Computed values

## CaBi2Te4 (#166)
vdW-DF-cx results
enthalpy of formation: -0.62 eV atom⁻¹

## Y5Zn2 (C2/c)
r²SCAN results
enthalpy of formation: -0.18 eV atom⁻¹

## chalcopyrite silver aluminum ditelluride
B3LYP results
enthalpy of formation: -0.61 eV atom⁻¹

## TlLaTiO4 (#129)
r2SCAN+rVV10 results
enthalpy of formation: -3.02 eV atom⁻¹

## Yb4OF6 (#137)
r²SCAN results
enthalpy of formation: -3.86 eV atom⁻¹

## Sr2IrO4 (distrontium iridium tetroxide) (#139)
r²SCAN results
enthalpy of formation: -2.17 eV atom⁻¹

## Sc2HgN (Cmcm)
r²SCAN results
enthalpy of formation: -1.29 eV atom⁻¹

## Y3AlO (#221)
r2SCAN+U results
enthalpy of formation: -1.51 eV atom⁻¹

## SrScO(BO3) (#62)
r²SCAN results
enthalpy of formation: -3.31 eV atom⁻¹

## Na2Pb(BO3)2 (#148)
r²SCAN results
enthalpy of formation: -2.04 eV atom⁻¹

## Ho2Pt5Si2 (#123)
r²SCAN results
enthalpy of formation: -1.20 eV atom⁻¹

## C40 CrSi2 (P6222)
r²SCAN results
enthalpy of formation: -0.25 eV atom⁻¹
experiment: formation enthalpy -19.14 kcal/mol (298 K)

## Mg3Zn2Ga3 (#63)
r²SCAN results
enthalpy of formation: -0.12 eV atom⁻¹

## manganese(II) aluminate spinel (#227)
r²SCAN results
enthalpy of formation: -2.93 eV atom⁻¹
experiment: formation enthalpy -2100 kJ/mol (298 K)

## LiCrVO4 (#74)
r2SCAN+U results
enthalpy of formation: -2.44 eV atom⁻¹

## Zr3O3N2 (#63)
HSE06+D3 results
enthalpy of formation: -2.71 eV atom⁻¹